Calculated properties

chalcopyrite CdSnP2 [I-42d] was studied in PET-MAD-S 1.6 (machine-learned potential), where its elastic tensor component C44 equals 36.87 GPa, its Poisson's ratio ν_H in the Hill approximation equals 0.313, its polycrystalline longitudinal elastic wave velocity v_l equals 4.494 km s⁻¹, its shear sound speed (polycrystalline) equals 2.346 km s⁻¹ and its Θ_D (elastic) equals 265.3 K. Experiment gives CdSnP2 (I-42d) a Debye temperature of 264 K (chalcopyrite).
Within PET-OMat-S (machine-learned potential), Fe2 Mn1 Ni1 [#166] is found to have an elastic tensor component C44 of 80.99 GPa, a Poisson's ratio ν_H in the Hill approximation of 0.108, a polycrystalline longitudinal elastic wave velocity v_l of 4.829 km s⁻¹, a shear sound speed (polycrystalline) of 3.202 km s⁻¹ and a Θ_D (elastic) of 470.3 K.
Within EAM (force field), Ag3 Cu2 [#166] is found to have an elastic tensor component C44 of 30.99 GPa, a Poisson's ratio ν_H in the Hill approximation of 0.366, a polycrystalline longitudinal elastic wave velocity v_l of 4.004 km s⁻¹, a shear sound speed (polycrystalline) of 1.838 km s⁻¹ and a Θ_D (elastic) of 248.1 K.
Within MACE-MPA-0 (machine-learned potential), La1 Mg1 Rh1 Si2 [#22] is found to have an elastic tensor component C44 of 70.54 GPa, a Poisson's ratio ν_H in the Hill approximation of 0.276, a polycrystalline longitudinal elastic wave velocity v_l of 5.619 km s⁻¹, a shear sound speed (polycrystalline) of 3.123 km s⁻¹ and a Θ_D (elastic) of 388.3 K.
Co2 Y1 Zr1 [#123] was studied in PET-OMat-S (machine-learned potential), where its elastic tensor component C44 equals 36.55 GPa, its Poisson's ratio ν_H in the Hill approximation equals 0.311, its polycrystalline longitudinal elastic wave velocity v_l equals 4.843 km s⁻¹, its shear sound speed (polycrystalline) equals 2.535 km s⁻¹ and its Θ_D (elastic) equals 324.9 K.
Within PET-OMat-S (machine-learned potential), Fe6 Ge2 Si1 [#189] is found to have an elastic tensor component C44 of 59.15 GPa, a Poisson's ratio ν_H in the Hill approximation of 0.342, a polycrystalline longitudinal elastic wave velocity v_l of 5.248 km s⁻¹, a shear sound speed (polycrystalline) of 2.575 km s⁻¹ and a Θ_D (elastic) of 372.7 K.
Within EAM (force field), Al4 Co1 Cu2 [#166] (remark: doubtful: it relaxed to a cell whose proportions differ from the given one's by over 8%) is found to have an elastic tensor component C44 of 32.87 GPa, a Poisson's ratio ν_H in the Hill approximation of 0.336, a polycrystalline longitudinal elastic wave velocity v_l of 5.473 km s⁻¹, a shear sound speed (polycrystalline) of 2.724 km s⁻¹ and a Θ_D (elastic) of 372.9 K.
Within MACE-MPA-0 (machine-learned potential), Bi1 Ni1 O4 [#109] is found to have an elastic tensor component C44 of 45.98 GPa, a Poisson's ratio ν_H in the Hill approximation of 0.297, a polycrystalline longitudinal elastic wave velocity v_l of 4.755 km s⁻¹, a shear sound speed (polycrystalline) of 2.556 km s⁻¹ and a Θ_D (elastic) of 366.6 K.
half-Heusler TiRhSb [#216] was studied in PBEsol, where its elastic tensor component C44 equals 64.97 GPa, its Poisson's ratio ν_H in the Hill approximation equals 0.330, its polycrystalline longitudinal elastic wave velocity v_l equals 5.415 km s⁻¹, its shear sound speed (polycrystalline) equals 2.730 km s⁻¹ and its Θ_D (elastic) equals 343.9 K.
Within MACE-MPA-0 (machine-learned potential), As3 In4 P1 [#166] is found to have an elastic tensor component C44 of 35.51 GPa, a Poisson's ratio ν_H in the Hill approximation of 0.314, a polycrystalline longitudinal elastic wave velocity v_l of 3.989 km s⁻¹, a shear sound speed (polycrystalline) of 2.078 km s⁻¹ and a Θ_D (elastic) of 244.0 K.
Within PET-OMat-S (machine-learned potential), La8As3NS3 [R-3m] is found to have an elastic tensor component C44 of 48.27 GPa, a highest zone-center phonon frequency of the computed cell of 255.5 1/cm, a Poisson's ratio ν_H in the Hill approximation of 0.261, a polycrystalline longitudinal elastic wave velocity v_l of 4.419 km s⁻¹, a shear sound speed (polycrystalline) of 2.513 km s⁻¹ and a Θ_D (elastic) of 273.1 K.
Ga1 In3 N5 Sc1 [#160] was studied in PET-OMat-S (machine-learned potential), where its elastic tensor component C44 equals 45.26 GPa, its Poisson's ratio ν_H in the Hill approximation equals 0.307, its polycrystalline longitudinal elastic wave velocity v_l equals 5.890 km s⁻¹, its shear sound speed (polycrystalline) equals 3.106 km s⁻¹ and its Θ_D (elastic) equals 419.7 K.
Within PET-MAD-S 1.6 (machine-learned potential), Ag1 Cu1 Sr1 [#119] is found to have an elastic tensor component C44 of 17.83 GPa, a Poisson's ratio ν_H in the Hill approximation of 0.337, a polycrystalline longitudinal elastic wave velocity v_l of 3.518 km s⁻¹, a shear sound speed (polycrystalline) of 1.742 km s⁻¹ and a Θ_D (elastic) of 200.4 K.
Within PBEsol, Ru3Ge [P63/mmc] is found to have an elastic tensor component C44 of 10.25 GPa and a Poisson's ratio ν_H in the Hill approximation of 0.460.
Au4 Sc1 [#87] was studied in MACE-MPA-0 (machine-learned potential), where its elastic tensor component C44 equals 44.93 GPa, its Poisson's ratio ν_H in the Hill approximation equals 0.389, its polycrystalline longitudinal elastic wave velocity v_l equals 3.370 km s⁻¹, its shear sound speed (polycrystalline) equals 1.438 km s⁻¹ and its Θ_D (elastic) equals 183.9 K.
Pt4 Rh4 W1 [#139] was studied in MACE-MPA-0 (machine-learned potential), where its elastic tensor component C44 equals 145.0 GPa, its Poisson's ratio ν_H in the Hill approximation equals 0.305, its polycrystalline longitudinal elastic wave velocity v_l equals 4.982 km s⁻¹, its shear sound speed (polycrystalline) equals 2.639 km s⁻¹ and its Θ_D (elastic) equals 356.4 K.
Ir1 Sn1 Sr1 Zn1 [#160] was studied in MACE-MPA-0 (machine-learned potential), where its elastic tensor component C44 equals 21.25 GPa, its Poisson's ratio ν_H in the Hill approximation equals 0.319, its polycrystalline longitudinal elastic wave velocity v_l equals 3.368 km s⁻¹, its shear sound speed (polycrystalline) equals 1.736 km s⁻¹ and its Θ_D (elastic) equals 198.4 K.
Within MACE-MPA-0 (machine-learned potential), Hg4 Pd5 [#139] is found to have an elastic tensor component C44 of 37.12 GPa, a highest zone-center phonon frequency of the computed cell of 159.2 1/cm, a Poisson's ratio ν_H in the Hill approximation of 0.367, a polycrystalline longitudinal elastic wave velocity v_l of 3.115 km s⁻¹, a shear sound speed (polycrystalline) of 1.429 km s⁻¹ and a Θ_D (elastic) of 182.4 K.
Pd2 Ta3 [#139] was studied in EAM (force field), where its elastic tensor component C44 equals 82.58 GPa and its Poisson's ratio ν_H in the Hill approximation equals 0.366.
C2 Hf3 N1 [#164] was studied in PET-OMAD-S (machine-learned potential), where its elastic tensor component C44 equals 189.4 GPa, its Poisson's ratio ν_H in the Hill approximation equals 0.216, its polycrystalline longitudinal elastic wave velocity v_l equals 5.930 km s⁻¹, its shear sound speed (polycrystalline) equals 3.570 km s⁻¹ and its Θ_D (elastic) equals 513.8 K.
Within MACE-MPA-0 (machine-learned potential), In3 Sn1 [#139] (remark: doubtful: it relaxed to a cell whose proportions differ from the given one's by over 8%) is found to have an elastic tensor component C44 of 8.24 GPa and a Poisson's ratio ν_H in the Hill approximation of 0.442.
Ba1 Pd1 Rh1 Sb2 [#129] was studied in PET-MAD-S 1.6 (machine-learned potential), where its elastic tensor component C44 equals 26.81 GPa, its Poisson's ratio ν_H in the Hill approximation equals 0.340, its polycrystalline longitudinal elastic wave velocity v_l equals 3.880 km s⁻¹, its shear sound speed (polycrystalline) equals 1.908 km s⁻¹ and its Θ_D (elastic) equals 222.1 K.
Cs2TeCl4Br2 [I4/mmm] was studied in PET-OMat-S (machine-learned potential), where its elastic tensor component C44 equals 5.65 GPa, its Poisson's ratio ν_H in the Hill approximation equals 0.246, its polycrystalline longitudinal elastic wave velocity v_l equals 2.039 km s⁻¹, its shear sound speed (polycrystalline) equals 1.183 km s⁻¹ and its Θ_D (elastic) equals 117.1 K.
Within MACE-MPA-0 (machine-learned potential), Bi2 Hf4 P1 Sb1 [#164] is found to have an elastic tensor component C44 of 91.86 GPa and a Poisson's ratio ν_H in the Hill approximation of 0.305.